| Compound | System | Functional | Remark | E_a (from the adsorbed state) [eV] | Energy of the activated complex with the isolated reactants taken as zero [eV] | Backward activation energy from the adsorbed product complex [eV] |
|---|---|---|---|---|---|---|
| hydroxylated α-cristobalite SiO2(101) (single silanols, 4.9 OH/nm²) | reaction Ga-O-H* + InMe3 → Ga-O-InMe2* + CH4 (next cycle's ligand exchange; following O-H* + GaMe3 → O-GaMe2* + CH4 and then O-GaMe2* + H2O → O-GaMe(OH)* + CH4 and then O-GaMe(OH)* + H2O → O-Ga(OH)2* + CH4; the grafted Ga is bonded to one O and one OH of the surface), A_cell = 1.63 nm² | r²SCAN+rVV10 | this method missed its lab check on barriers; the reference surface relaxed to a lower form; the starting fragment isn't quite the equation's | 0.39 | -0.68 | 1.23 |